DFT results

When the TmRu (310) surface (Pm-3m) is calculated with DFT-r2SCAN, the work function is 3.44 eV. We ran DFT-r2SCAN on the (213) surface of Ir2HfIn (I4/mmm) and found that its work function is 4.37 eV. We ran DFT-r2SCAN on the Ba<sub>2</sub>RhHO<sub>2</sub> (001) surface (Immm) and found that its work function is 1.87 eV. We ran r²SCAN+rVV10 on the Ho<sub>3</sub>Er<sub>3</sub>Ta<sub>4</sub>B<sub>20</sub> (011) surface (Cmmm) and found that its work function is 3.82 eV. We ran r²SCAN+rVV10 on the Hf<sub>6</sub>Ga<sub>3</sub>Ge<sub>5</sub>Si<sub>2</sub>Te<sub>2</sub> (001) surface (I-4m2) and found that its work function is 4.90 eV. When the Li<sub>2</sub>NiGa (110) surface (F-43m) (spin-paired calculation) is calculated with DFT-PBEsol, the work function is 3.85 eV. When the ZrPtSi (101) surface (Pnma) is calculated with DFT-r2SCAN, the work function is 3.68 eV. When the (116) surface of Fe2Co (P4/mmm) is calculated with DFT-r2SCAN, the work function is 4.14 eV. We ran DFT-PBEsol on the Mg<sub>2</sub>Zr<sub>3</sub>N<sub>5</sub> (100) surface (Immm) and found that its work function is 2.64 eV. We ran r²SCAN+rVV10 on the YSi<sub>3</sub> (0001) surface (R-3m) and found that its work function is 4.63 eV. We ran DFT-r2SCAN on the Fe<sub>3</sub>NiAl<sub>4</sub> (112) surface (P4/mmm) and found that its work function is 4.67 eV. When the Y<sub>2</sub>SnSb (10-17) surface (R-3m) is calculated with DFT-r2SCAN, the work function is 3.64 eV. When the RhPt<sub>2</sub> (015) surface (Immm) is calculated with r²SCAN+rVV10, the work function is 5.25 eV. When the ZrGeSi (021) surface (Cmcm) is calculated with DFT-r2SCAN, the work function is 4.71 eV. We ran DFT-PBEsol on the (112) surface of NbMoN3 (Cmcm) and found that its work function is 3.78 eV. We ran DFT-r2SCAN on the (001) surface of Mg10Cu9Si2 (Fmm2) and found that its work function is 4.06 eV.